{"formula": "NaAsCO", "sg": "R3m", "xc": "PBEsol", "hole effective mass (harmonic mean over directions) [m₀]": 1.439}
{"formula": "alpha-AgGaO2", "sg": "R-3m", "xc": "PBEsol", "remark": "doubtful", "hole effective mass (harmonic mean over directions) [m₀]": 0.650}